{"formula": "tetragonal FePt(100)/monoclinic SrAl4O7(001) interface, lattice match 3", "xc": "r²SCAN+rVV10", "remark": "this method failed a lab check: work of separation", "interfacial work of separation [J m-2]": 1.38}
{"formula": "C49 ZrSi2(010)/orthorhombic HfSi2(010) interface, lattice match 2", "xc": "r²SCAN+rVV10", "interfacial work of separation [J m-2]": 4.93, "minimum interfacial distance [angstrom]": 2.74, "contact potential difference Φ(ZrSi2) − Φ(HfSi2) [eV]": -0.367}
{"formula": "hexagonal InN(10-10)/cubic BAs(111)B interface", "xc": "r²SCAN+rVV10", "interfacial work of separation [J m-2]": 2.98, "minimum interfacial distance [angstrom]": 1.47, "interface dipole potential step ΔV [eV]": -0.687}
{"formula": "hexagonal Ru(10-10)/monoclinic MgMoO4(110) interface", "xc": "r²SCAN+rVV10", "remark": "this method failed a lab check: work of separation", "interfacial work of separation [J m-2]": 1.28}
{"formula": "P4/nmm NaMgAs(001) on P4/nmm ThOS(001)", "xc": "r²SCAN+rVV10", "interfacial work of separation [J m-2]": 0.379, "minimum interfacial distance [angstrom]": 2.92, "interface dipole potential step ΔV [eV]": -1.70}
{"formula": "tetragonal CuAl2(101)/tetragonal MgF2(100) interface", "xc": "r²SCAN+rVV10", "remark": "this method failed a lab check: work of separation", "interfacial work of separation [J m-2]": 0.433}
{"formula": "cubic ZrN(100)/zircon-type HfSiO4(110) interface", "xc": "r²SCAN+rVV10", "remark": "this method failed a lab check: work of separation", "interfacial work of separation [J m-2]": 1.12}
{"formula": "Ir(111) on ZnTiO3(10−14)", "xc": "r²SCAN+rVV10", "remark": "this method failed a lab check: a work of adhesion's change between two substrates", "interfacial work of separation [J m-2]": 1.48, "work of adhesion (capped at twice the metal surface energy) [J m-2]": 1.48, "Young's contact angle [degrees]": 119}
{"formula": "tetragonal Ba2ZnN2(101)/monoclinic CaTiSiO5(100) interface", "xc": "r²SCAN+rVV10", "interfacial work of separation [J m-2]": 0.615, "minimum interfacial distance [angstrom]": 2.35, "interface dipole potential step ΔV [eV]": -2.33}
{"formula": "cubic PbTe(110)/tetragonal ZrO2(100) interface, lattice match 2", "xc": "r²SCAN+rVV10", "interfacial work of separation [J m-2]": 0.711, "minimum interfacial distance [angstrom]": 2.36, "interface dipole potential step ΔV [eV]": 0.952}
{"formula": "cubic Nb3Pt(100)/orthorhombic K2S3(010) interface", "xc": "r²SCAN+rVV10", "remark": "this method failed a lab check: work of separation", "interfacial work of separation [J m-2]": 3.01}
{"formula": "hexagonal MoSe2(0001)/fluorite ThO2(111) interface", "xc": "r²SCAN+rVV10", "interfacial work of separation [J m-2]": 0.381, "minimum interfacial distance [angstrom]": 3.01, "interface dipole potential step ΔV [eV]": 0.114}
{"formula": "SiC(110) (F-43m)/cubic BaS(100) interface", "xc": "r²SCAN+rVV10", "interfacial work of separation [J m-2]": 1.30, "minimum interfacial distance [angstrom]": 2.43, "interface dipole potential step ΔV [eV]": 2.79}
{"formula": "B2 HoMg(110)/rhombohedral IrF3(01-12) interface", "xc": "r²SCAN+rVV10", "remark": "this method failed a lab check: work of separation", "interfacial work of separation [J m-2]": 4.70}
{"formula": "I-42m Zr3GeO8(001) on I4/mmm Ba2ZrS4(001)", "xc": "r²SCAN+rVV10", "interfacial work of separation [J m-2]": 0.852, "minimum interfacial distance [angstrom]": 2.77, "interface dipole potential step ΔV [eV]": 1.45}
{"formula": "I4/mcm Mo5Si3(100) on I4/mmm ZrH2(112), fit 3", "xc": "r²SCAN+rVV10", "interfacial work of separation [J m-2]": 3.01, "minimum interfacial distance [angstrom]": 1.95, "contact potential difference Φ(Mo5Si3) − Φ(ZrH2) [eV]": 1.16}